| Crystal | Space group | Theory | Magnetization M [μ_B/atom] |
|---|---|---|---|
| strontium manganese palladium antimonide Sr2Mn2PdSb4 | #99 | DFT-PBE | 0.0 |
| KFeOSe | #46 | DFT-r2SCAN | 0.0 |
| Sr3Co2O5(OH)2·2H2O | #1 | r2SCAN+rVV10 | 0.0 |
| barium magnesium nitride Ba2MgN2 | #72 | DFT-r2SCAN | 0.0 |
| potassium manganese phosphide K2MnP | #129 | DFT-r2SCAN | 0.0 |
| sodium cobalt oxide Na4CoO4 | #114 | DFT-PBE | 0.0 |
| barium thorium sulfide BaThS5 | #47 | DFT-r2SCAN | 0.0 |
| cesium lithium gadolinium chloride Cs2LiGdCl6 | #225 | DFT-PBE | 0.7 |